{"compound": "PdAuAgCu", "space_group": "#119", "method": "DFT (r2SCAN)", "remark": "without LO-TO splitting", "top optical phonon [cm⁻¹]": 199}
{"compound": "LaMoN3", "space_group": "Pmc21", "system": "-1.6% uniaxial strain along [010]", "method": "DFT (r2SCAN)", "remark": "without LO-TO splitting", "top optical phonon [cm⁻¹]": 937}